{"formula": "polar o-phase (Pca21) Hf0.5Zr0.5O2(001) with RuAl(110) top and bottom contacts shorted together", "case": "8-cation-plane ordered film, CsCl-type RuAl strained to the film lattice, abrupt single-domain model, cubic fluorite as the zero of polarization, 1/2 O added for every outermost cation at the top interface, P directed away from it", "xc": "RPBE on r2SCAN+rVV10 geometries", "remark": "not checked against measurements; includes any change in the interface's reconstruction", "energy change from the stoichiometric interface (relative to O2 at 0 K, uncorrected) [eV per O added]": -2.77}
{"formula": "short-circuited TiN(111)/HfO2(001)/TiN(111) capacitor with a polar Pca2_1 film and Ti-terminated electrodes", "case": "8 cation planes thick, rock-salt TiN strained to fit the film, abrupt single-domain model, polarization counted from cubic fluorite, with 1/2 O added for each outermost cation at its top interface, polarized toward the top interface", "xc": "RPBE on r2SCAN+rVV10 geometries", "remark": "not checked against measurements; includes any change in the interface's reconstruction", "energy change from the stoichiometric interface (relative to O2 at 0 K, uncorrected) [eV per O added]": -4.67}